First-principles data

1T-NbSe2 [P-3m1] was studied in PBE+D3(BJ), where its mean density of states in a window of roughly ±0.2 eV centred on EF equals 0.546 states/eV per atom and its average Fermi velocity equals 5.143 10⁵ m/s.
GaSb [P4/mmm] (at 1.5 GPa) was studied in revPBE+SOC, where its mean density of states in a window of roughly ±0.2 eV centred on EF equals 0.453 states/eV per atom.
Co1 Ti1 [Pm-3m, No. 221] was studied in SCAN (remark: not the ground state), where its mean density of states in a window of roughly ±0.2 eV centred on EF equals 0.557 states/eV per atom, its spin polarization P close to the Fermi level equals 54.94 % and its highest spin magnetic moment among all atomic sites equals 1.383 μ_B.
Si2 Ti1 V1 [Pmmm, No. 47] (on the lattice of HfTiSi2) was studied in revPBE, where its mean density of states in a window of roughly ±0.2 eV centred on EF equals 0.900 states/eV per atom and its average Fermi velocity equals 3.060 10⁵ m/s.
C3 Mo1 Nb1 W1 [P3m1, No. 156] was studied in DFT-PBEsol, where its mean density of states in a window of roughly ±0.2 eV centred on EF equals 0.413 states/eV per atom.
Within LAK, ScVSe2Te2 [P-6m2] is found to have a mean density of states in a window of roughly ±0.2 eV centred on EF of 0.416 states/eV per atom, a spin polarization P close to the Fermi level of -35.17 % and a highest spin magnetic moment among all atomic sites of 1.401 μ_B.
Within DFT-PBEsol, K2PbClF6 [Fm-3m] (at 1 GPa) is found to have a mean density of states in a window of roughly ±0.2 eV centred on EF of 0.752 states/eV per atom.
Nb1 Sc2 Se6 Ta1 [R3, No. 146] was studied in DFT (r2SCAN), where its mean density of states in a window of roughly ±0.2 eV centred on EF equals 0.481 states/eV per atom.
Within PBE+D3, Li1 Sb2 [Cmcm, No. 63] (remark: doubtful) is found to have a mean density of states in a window of roughly ±0.2 eV centred on EF of 0.395 states/eV per atom.
Ir1 Ni2 Si6 [P-3m1, No. 164] was studied in DFT-PBEsol (remark: doubtful), where its mean density of states in a window of roughly ±0.2 eV centred on EF equals 0.279 states/eV per atom.
Within DFT (r2SCAN), Au1 In1 O2 [P3m1, No. 156] is found to have a mean density of states in a window of roughly ±0.2 eV centred on EF of 0.380 states/eV per atom and an average Fermi velocity of 2.786 10⁵ m/s.
Hg1 Se3 Zn2 [Immm, No. 71] was studied in vdW-DF-cx, where its mean density of states in a window of roughly ±0.2 eV centred on EF equals 0.382 states/eV per atom.